DFT results

bare (110)-oriented tungsten surface, surface W atom (bonded to 10 W, and to C of the adsorbate; level with the adsorbate-free surface's top heavy atom; one of 2 alike) beside the adsorbed product of the step Me* → CH2* + H* (earlier: Me is adsorbed alone), surface coverage 0.88 nm⁻²
functional: RPBE ΔSCF on r2SCAN+rVV10 geometries
remark: its lab check passed, but had no case like this; the product may have lower forms
W 4f7/2 binding energy (referenced to the Fermi level, calibrated to one measured line): 31.24 eV
ΔEB(W 4f7/2) relative to the substrate line: -0.15 eV